Computed values

## Cd2Hg2ZnSTe4 (space group Cm)
DFT-PBEsol results
highest phonon frequency at q = 0 for the cell used in the calculation: 288.0 1/cm
ΔE_mix vs. Cm Cd4ZnSTe4 and Cm Hg4ZnSTe4: 5.921 meV/atom

## CaZrGeO5 (space group C2/c, no. 15)
DFT-PBEsol results
highest phonon frequency at q = 0 for the cell used in the calculation: 837.6 1/cm

## Cs5RbCl2Br4 (space group C2/m, no. 12)
DFT-HSE06 results
highest phonon frequency at q = 0 for the cell used in the calculation: 112.5 1/cm
ΔE_mix vs. Immm Cs3ClBr2 and Immm Rb3ClBr2: 2.925 meV/atom

## In8Bi7P (space group F-43m, no. 216)
PET-OMat-S (machine-learned potential) results
highest phonon frequency at q = 0 for the cell used in the calculation: 228.6 1/cm
ΔE_mix vs. F-43m InP and F-43m InBi: 27.38 meV/atom

## Sc2AgGa3 (space group Pmm2, no. 25)
MACE-MPA-0 (machine-learned potential) results
highest phonon frequency at q = 0 for the cell used in the calculation: 239.3 1/cm

## H2InI3Br2 (space group P1, no. 1)
HSE06+D3(BJ) results
highest phonon frequency at q = 0 for the cell used in the calculation: 2125 1/cm
ΔE_mix vs. P1 H2InI5 and P1 H2InBr5: 8.629 meV/atom

## YPdHgGe2 (space group F222, no. 22)
PET-OMat-S (machine-learned potential) results
highest phonon frequency at q = 0 for the cell used in the calculation: 259.8 1/cm

## Sc2BiSb5S12 (space group P1, no. 1)
DFT-r2SCAN results
highest phonon frequency at q = 0 for the cell used in the calculation: 376.9 1/cm
ΔE_mix vs. R-3 ScBi3S6 and R-3 ScSb3S6: 1.781 meV/atom

## Cs2SnBr2Cl2I2 (space group Fmmm, no. 69)
DFT-r2SCAN results
highest phonon frequency at q = 0 for the cell used in the calculation: 276.1 1/cm
ΔE_mix vs. I4/mmm Cs2SnBr4I2 and I4/mmm Cs2SnCl4I2: 2.793 meV/atom

## La6FeRuBi2 (space group R3m)
PET-OMat-S (machine-learned potential) results
highest phonon frequency at q = 0 for the cell used in the calculation: 186.9 1/cm

## Ga3AlP4 (space group I-42m, no. 121)
DFT-PBEsol results
highest phonon frequency at q = 0 for the cell used in the calculation: 438.5 1/cm

## KTaO3 (potassium tantalate) (space group Amm2, no. 38)
DFT-PBEsol results
highest phonon frequency at q = 0 for the cell used in the calculation: 916.7 1/cm